Computed values

## WV2Nb (P4/mmm)
DFT-r2SCAN results
interband ε2 (0.5 eV): 131
interband ε2 (0.75 eV): 50
interband ε2 (1 eV): 25
interband ε2 (1.25 eV): 23
interband ε2 (1.5 eV): 23
interband ε2 (2 eV): 25

## LiY6Al5 (Cmmm)
DFT-r2SCAN results
interband ε2 (3 eV): 14
interband ε2 (5 eV): 4.3

## PtMn2MoN (P4/mmm)
DFT-r2SCAN results
interband ε2 (3 eV): 12
interband ε2 (5 eV): 9.5

## AlZn2Ni3 (P4/mmm)
DFT-r2SCAN results
interband ε2 (0.5 eV): 47
interband ε2 (0.75 eV): 19
interband ε2 (1 eV): 15
interband ε2 (1.25 eV): 14
interband ε2 (1.5 eV): 14
interband ε2 (2 eV): 11

## AlHf2 (P6_3/mmc)
DFT-r2SCAN results
interband ε2 (3 eV): 16
interband ε2 (5 eV): 9.1

## CaMgIrGe2 (I-4m2)
DFT-r2SCAN results
interband ε2 (0.5 eV): 59
interband ε2 (0.75 eV): 39
interband ε2 (1 eV): 32
interband ε2 (1.25 eV): 17
interband ε2 (1.5 eV): 14
interband ε2 (2 eV): 12

## GaInScCa (P4mm)
DFT-r2SCAN results
interband ε2 (0.5 eV): 19
interband ε2 (0.75 eV): 28
interband ε2 (1 eV): 23
interband ε2 (1.25 eV): 22
interband ε2 (1.5 eV): 23
interband ε2 (2 eV): 23

## Pd3BiSb (C2/m)
DFT-r2SCAN results
interband ε2 (0.5 eV): 96
interband ε2 (0.75 eV): 58
interband ε2 (1 eV): 40
interband ε2 (1.25 eV): 29
interband ε2 (1.5 eV): 22
interband ε2 (2 eV): 16

## AlInAu6 (C2/m)
DFT-r2SCAN results
interband ε2 (0.5 eV): 72
interband ε2 (0.75 eV): 54
interband ε2 (1 eV): 34
interband ε2 (1.25 eV): 22
interband ε2 (1.5 eV): 17
interband ε2 (2 eV): 12

## LaPt2AlSi (P4/nmm)
DFT-r2SCAN results
interband ε2 (0.5 eV): 83
interband ε2 (0.75 eV): 56
interband ε2 (1 eV): 25
interband ε2 (1.25 eV): 15
interband ε2 (1.5 eV): 14
interband ε2 (2 eV): 9.5

## BiInS2 (P2)
r2SCAN+rVV10 results
interband ε2 (3 eV): 9.5
interband ε2 (5 eV): 7.6

## Ca2Ni2Ga (C2/c)
DFT-r2SCAN results
interband ε2 (0.5 eV): 71
interband ε2 (0.75 eV): 47
interband ε2 (1 eV): 42
interband ε2 (1.25 eV): 29
interband ε2 (1.5 eV): 23
interband ε2 (2 eV): 16